Compound; Space group; Case; Functional; Remark; Result
SiO₂; -; thin film exposing the (0001) face, approximately 7 Å thick, with Se on the outermost O sites; DFT-PBE; -; "avg. NN distance r_NN 1.701 angstrom; z_max − z_min of the atomic positions 8.500 angstrom; distance from a substituent to the closest unsubstituted atom of the slab 2.081 angstrom"
FeNiB2; Pmc21; (010) surface, 3.9 Å film; DFT-PBE; doubtful; "avg. NN distance r_NN 1.864 angstrom; separation of the film's two opposite outermost atomic planes 2.646 angstrom; shortest interatomic distance 1.714 angstrom"
ordered TiSi₀.₅Ge₀.₅; C2/m, monoclinic; (0 1 0) facet, 3.6 Å thick film; DFT-r2SCAN; -; "avg. NN distance r_NN 2.609 angstrom; separation of the film's two opposite outermost atomic planes 2.260 angstrom; shortest interatomic distance 2.536 angstrom"
GaAl₂As₃; I4̄m2, tetragonal; (1 0 0) facet, 8.0 Å thick film; DFT-PBEsol; -; "avg. NN distance r_NN 2.443 angstrom; separation of the film's two opposite outermost atomic planes 6.564 angstrom; shortest interatomic distance 2.430 angstrom"